{"compound": "SnWO4", "space_group": "Pnna", "method": "r2SCAN+rVV10", "magnetic moment [μ_B/atom]": 0.0}
{"compound": "HfRuTaO7", "space_group": "Immm", "method": "r2SCAN+rVV10", "enthalpy of formation [eV/atom]": -2.5}
{"compound": "NaRuO2F2", "space_group": "P-42_1c", "method": "DFT (r2SCAN)", "magnetic moment [μ_B/atom]": 0.0}
{"compound": "Cs2Cm2O5", "space_group": "P-1", "method": "DFT (r2SCAN)", "remark": "the magnetic order is undecided", "maximum local magnetic moment [μB]": 6.16, "magnetic polarization J [T]": 0.03, "modulus of the electron spin polarization P(E_F) [%]": 36, "energy by which FM order is favored over the best competing order [meV per magnetic atom]": -3}
{"compound": "monoclinic Ga2S3", "system": "non-spin-polarized", "method": "r2SCAN+rVV10", "enthalpy of formation [eV/atom]": -0.8, "observed": "Ga2S3 (Cc): formation enthalpy = -122.8 kcal/mol (298 K)"}
{"compound": "VFeRhGa", "space_group": "F-43m", "method": "revTPSS", "cell volume per atom [Å³/atom]": 13}
{"compound": "GeAs2S5", "space_group": "P-1", "method": "r2SCAN+rVV10", "calculated density [g cm⁻³]": 3.28, "decomposition energy ΔE_d (compound minus competing phases) [meV atom⁻¹]": 11, "cohesive energy of the solid [eV/atom]": 3.44}
{"compound": "ScGaSb2", "space_group": "Pmn2_1", "method": "r2SCAN+rVV10", "cell volume per atom [Å³/atom]": 27}
{"compound": "InTaN", "space_group": "P-3", "method": "DFT (r2SCAN)", "cell volume per atom [Å³/atom]": 16}
{"compound": "YVNi", "space_group": "P4/nmm", "method": "DFT (r2SCAN)", "cell volume per atom [Å³/atom]": 18}
{"compound": "Hf2Mn4Zn3C3", "space_group": "Cmcm", "method": "DFT-PBEsol", "remark": "the magnetic order is undecided", "magnetic moment [μ_B/atom]": 0.0}
{"compound": "wurtzite-kesterite Ag2ZnSiS4", "method": "r2SCAN+rVV10", "G [GPa]": 19, "E-modulus [GPa]": 53}